Computed values

Crystal & Symmetry & Theory & Result \\
\hline
ordered Hg$_{0.25}$Cd$_{0.75}$S$_{0.25}$Te$_{0.75}$ & Amm2 & Stillinger-Weber (force field) & bulk elastic modulus 47 GPa \\
lanthanum palladium arsenide (LaPdAs) & F$\bar{4}$3m & HSE06 & computed E$_{gap}$ 0.94 eV \\